First-principles data

crystal, symmetry, functional, remark, energy of mixing from CsRbO2 and RbNaO2 in the Pmmn structure [meV/atom]
CsRb6Na5O12, Pmm2, WC, doubtful: it includes the strain energy of another functional's geometry, 19.51